Calculated properties

[HSE06 + transition-state theory with r2SCAN prefactors] oxygen vacancy (V_O) in a-In2O3, sample mean (remark: a learned potential made the glass; not checked against measurements): base-10 logarithm of the defect diffusivity in cm²/s at 100 °C, Fermi energy at the conduction band edge, with trapping at charge 0 = -16.6, base-10 logarithm of the defect diffusivity in cm²/s at 200 °C, Fermi energy at the conduction band edge, with trapping at charge 0 = -13.4, base-10 logarithm of the defect diffusivity in cm²/s at 300 °C, Fermi energy at the conduction band edge, with trapping at charge 0 = -11.3, base-10 logarithm of the defect diffusivity in cm²/s at 400 °C, Fermi energy at the conduction band edge, with trapping at charge 0 = -9.8